* tetragonal Ba2Mg5Si3 (No. 99): PET-MAD-S 1.6 (machine-learned potential) bulk modulus B 41 GPa
* Mg3Cd3SSe5 (P3m1): PET-OMat-S (machine-learned potential) bulk modulus B 46 GPa
* hexagonal Ti3Co2Ga3 (No. 189): PET-OMat-S (machine-learned potential) bulk modulus B 130 GPa
* orthorhombic CaCo2O3 (No. 65): PET-OMat-S (machine-learned potential) bulk modulus B 91 GPa
* tetragonal HfZr4In (No. 123): PET-OMat-S (machine-learned potential) bulk modulus B 86 GPa
* Ru8Ge (I4/mmm): SevenNet-l3i5 (machine-learned potential) bulk modulus B 289 GPa
* MnCoHfSi2 (I-4m2): GGA-PBEsol bulk modulus B 199 GPa
* trigonal BiCo2F9 (No. 150): PET-OMat-S (machine-learned potential) bulk modulus B 16 GPa
* orthorhombic ordered InAs0.25Sb0.75 (No. 23): PET-OMat-S (machine-learned potential) bulk modulus B 49 GPa
* hexagonal Zr3MnAl3Si2 (No. 189): GGA-PBEsol bulk modulus B 138 GPa
* tetragonal La2NiPtGa4Al8 (No. 139): r²SCAN bulk modulus B 100 GPa
* Ca2WTiO6 (C2/m): GGA-PBEsol bulk modulus B 189 GPa